Formula  Symmetry  Functional  Formation energy [eV atom⁻¹]
ScTe2  #71  r2SCAN+rVV10  -1.15
Nb5Bi  #65  r2SCAN  0.02
YGaN2  #33  HSE06  -1.01
Li2Sn2S3  #12  r2SCAN+rVV10  -0.85